First-principles data

A Mg atom (bonded to 3 C, and to 3 O of the surface) of intact adsorbed MgCp2 on surface-hydroxylated (0001) α-Al₂O₃ (areal density of bridging OH = 15.3 nm⁻²) (adsorbate coverage of 0.73 per nm²) was studied in HSE06 ΔSCF on r2SCAN+rVV10 geometries (remark: its lab check passed, but had no case like this; partly dissociated, with a bond stretched by over 18%; its calibration, in a metal, may not carry over), where its binding energy E_b of the magnesium 2p3/2 level with respect to the vacuum level of the surface without adsorbates (calibrated to one measured line) equals 53.90 eV. A surface Mg atom (bonded to 5 O, and to B of the adsorbate; level with the adsorbate-free surface's top heavy atom; one of 2 alike) beside reacted B2H6 (rearranged) on pristine MgO(100) (adsorbate coverage of 0.71 per nm²) was studied in PBEsol ΔSCF on r2SCAN+rVV10 geometries (remark: its lab check passed, but had no case like this; its calibration, in a metal, may not carry over; other products may be lower), where its binding energy E_b of the magnesium 2p3/2 level with respect to the vacuum level of the surface without adsorbates (calibrated to one measured line) equals 53.76 eV.